Simulation summary

Task: estimate the HSE06 on r2SCAN geometries result for slip by 1/3[2-1-10] on (0001) in SiC (space group P63mc) (4H polytype, shuffle set, free-hole concentration 10×10²⁰ cm⁻³) (remark: not checked against measurements).
Answer: unstable stacking fault energy γ_usf with in-plane relaxation also allowed 3994 mJ/m²

Q: What does HSE06 on r2SCAN geometries give for slip by 1/3[-12-10] on (10-10) in ZnS (space group P63mc) (cut between adjacent atomic planes with a spacing of 2.20 Å) (remark: not checked against measurements)?
A: The unstable stacking fault energy γ_usf with in-plane relaxation also allowed is 758 mJ/m².